| Formula | Functional | Remark | Result |
|---|---|---|---|
| Gd$_{2}$O$_{3}$ (110) with a TiSi$_{2}$ (021) [Cmcm] overlayer | r2SCAN+rVV10 | this method failed a lab check: work of separation | W$_{sep}$ 1.44 J/m^2 |
| Ir (001) deposited on C (111) (diamond structure) | r2SCAN+rVV10 | this method failed its lab check | W$_{sep}$ 2.99 J/m^2; work of adhesion (capped at twice the metal surface energy) 2.99 J/m^2; contact angle 99 deg |
| TaC (100) with a Hf$_{2}$Si (001) overlayer | r2SCAN+rVV10 | - | W$_{sep}$ 3.92 J/m^2; shortest interatomic distance across the interface 2.29 Å; Φ(Hf$_{2}$Si) − Φ(TaC) 0.78 eV |
| Sb (0001) deposited on MoO$_{2}$ (100) (tugarinovite type) | r2SCAN+rVV10 | - | W$_{sep}$ 0.50 J/m^2; work of adhesion (capped at twice the metal surface energy) 0.50 J/m^2; contact angle 49 deg; interface spacing 2.36 Å |